Computed values

gas-phase dissociative electron attachment e⁻ + SbMe2(SMe) → SbMe2⁻ + SMe | CCSD(T)//ωB97X-D3(BJ) (remark: not checked against measurements) | thermochemical threshold at 0 K: 1.64 eV
the gas-phase dissociative ionization e⁻ + TiCl2Br → TiClBr + Cl⁺ + 2 e⁻ | ωB97M-V//ωB97X-D3(BJ) (remark: not checked against measurements) | thermochemical threshold at 0 K: 17.34 eV
gas-phase dissociative ionization e⁻ + SH(NMe2) → S(NMe2)⁺ + H + 2 e⁻ | CCSD(T)//ωB97X-D3(BJ) (remark: not checked against measurements) | thermochemical threshold at 0 K: 10.57 eV
the gas-phase dissociative electron attachment e⁻ + MnI(CO)2 → MnI(CO)⁻ + CO | ωB97M-V//ωB97X-D3(BJ) (remark: not checked against measurements; spin-contaminated) | thermochemical threshold at 0 K: -0.59 eV
gas-phase dissociative ionization e⁻ + Me2NNH2 → NMe2⁺ + NH2 + 2 e⁻, parent molecule: 1,1-dimethylhydrazine | PBE0-D3(BJ)//ωB97X-D3(BJ) (remark: a ground state's spin is unsure; the ion is taken intact, though it has a lower isomer) | thermochemical threshold at 0 K: 11.17 eV
dissociative electron ionisation of isolated PtO(OH)2 (products: PtO(OH), OH⁺, 2 e⁻) | B2GP-PLYP-D3(BJ)//ωB97X-D3(BJ) (remark: not checked against measurements; spin-contaminated) | thermochemical threshold at 0 K: 15.58 eV
YH(OH) + H⁻ channel of DEA to gaseous YH2(OH) | CCSD(T)//ωB97X-D3(BJ) (remark: not checked against measurements) | thermochemical threshold at 0 K: 2.31 eV
gas-phase reaction e + WH2Cl → WH2 + Cl⁺ + 2e | CCSD(T)//ωB97X-D3(BJ) (remark: not checked against measurements) | thermochemical threshold at 0 K: 17.31 eV
gas-phase dissociative ionization e⁻ + GeCl2(NCMe) → GeCl2⁺ + MeCN + 2 e⁻, NCMe: acetonitrile | B2GP-PLYP-D3(BJ)//ωB97X-D3(BJ) (remark: not checked against measurements) | thermochemical threshold at 0 K: 10.59 eV
dissociative electron attachment to gas-phase ZnCl(OCH2CF3) yielding Zn(OCH2CF3)⁻ + Cl | ωB97M-V//ωB97X-D3(BJ) (remark: not checked against measurements) | thermochemical threshold at 0 K: 2.37 eV
NCO⁻ + LaCl2 fragmentation channel in DEA to gaseous LaCl2(NCO) | PBE0-D3(BJ)//ωB97X-D3(BJ) (remark: not checked against measurements) | thermochemical threshold at 0 K: 1.75 eV
dissociative electron attachment to gas-phase VO(NH2) yielding V(NH2)⁻ + O | CCSD(T)//ωB97X-D3(BJ) (remark: not checked against measurements; some of this molecule's thresholds have a large triples correction) | thermochemical threshold at 0 K: 5.80 eV
GaF2 + H⁻ channel of DEA to gaseous GaHF2 | r²SCAN-D4//ωB97X-D3(BJ) (remark: not checked against measurements) | thermochemical threshold at 0 K: 2.60 eV
Cl⁻ + IrOCl2⁺ ion-pair channel of gas-phase IrOCl3 under electron impact | B2GP-PLYP-D3(BJ)//ωB97X-D3(BJ) (remark: not checked against measurements) | thermochemical threshold at 0 K: 8.09 eV
the gas-phase dissociative electron attachment e⁻ + InH2(OH) → InH2⁻ + OH | PBE0-D3(BJ)//ωB97X-D3(BJ) (remark: not checked against measurements) | thermochemical threshold at 0 K: 2.46 eV
gas-phase dissociative ionization e⁻ + Ir(MeCp)2 → Ir(MeCp) + MeCp⁺ + 2 e⁻ | B2GP-PLYP-D3(BJ)//ωB97X-D3(BJ) (remark: not checked against measurements; a ground state's spin is unsure) | thermochemical threshold at 0 K: 12.86 eV
the gas-phase dissociative electron attachment e⁻ + SnH3Me → SnH2Me + H⁻ | B2GP-PLYP-D3(BJ)//ωB97X-D3(BJ) (remark: not checked against measurements) | thermochemical threshold at 0 K: 2.65 eV
dissociative electron attachment to gas-phase MoO2F yielding MoO2⁻ + F | B2GP-PLYP-D3(BJ)//ωB97X-D3(BJ) (remark: not checked against measurements) | thermochemical threshold at 0 K: 4.00 eV
the gas-phase dissociative electron attachment e⁻ + Hf(NHMe)4 → Hf(NHMe)3⁻ + NHMe | PBE0-D3(BJ)//ωB97X-D3(BJ) (remark: not checked against measurements) | thermochemical threshold at 0 K: 3.95 eV
gas-phase dissociative electron attachment e⁻ + PhNO2 → C6H4NO2 (SMILES O=[N+]([O-])c1[c]cccc1) + H⁻, parent molecule: nitrobenzene | CCSD(T)//ωB97X-D3(BJ) (remark: not checked against measurements) | thermochemical threshold at 0 K: 4.20 eV
gas-phase ion-pair formation e⁻ + MoCpBr2 → MoBr2⁻ + Cp⁺ + e⁻ | PBE0-D3(BJ)//ωB97X-D3(BJ) (remark: not checked against measurements) | thermochemical threshold at 0 K: 9.45 eV
O⁻ + AlF⁺ ion-pair channel of gas-phase AlOF under electron impact | ωB97M-V//ωB97X-D3(BJ) (remark: not checked against measurements) | thermochemical threshold at 0 K: 12.26 eV
the gas-phase dissociative ionization e⁻ + PHBr2 → PHBr + Br⁺ + 2 e⁻ | PBE0-D3(BJ)//ωB97X-D3(BJ) (remark: not checked against measurements) | thermochemical threshold at 0 K: 14.43 eV
dissociative attachment of an electron to the isolated 1:1 tetrahydrofuran adduct of GaH3 to give the GaH3⁻ anion and free THF, thf: tetrahydrofuran | PBE0-D3(BJ)//ωB97X-D3(BJ) (remark: not checked against measurements) | thermochemical threshold at 0 K: 0.32 eV